Computed values

Crystal, Space group, System, Method, Remark, Result
Si3GeSn2, I-4m2, under 3 GPa, DFT (PBEsol), -, lattice constant a 4.075 Å; lattice constant c 17.33 Å; density 4.552 g/cm³; mean distance to the nearest neighbour 2.477 Å; shortest distance from Ge to its first shell of neighbours 2.418 Å; longest distance from Ge to its first shell of neighbours 2.418 Å
Ba3PbMn4O12, P-3m1, -, DFT (PBE), not the ground state; doubtful, mean electron mass 0.48 m_e